Calculated properties

With r2SCAN, we obtain for B1 Pt4 Sr1 (P6/mmm) a nearest neighbours (Pt–B) of 2.19 Å, a nearest neighbours (Pt–Pt) of 2.77 Å and a nearest neighbours (Sr–Pt) of 3.15 Å.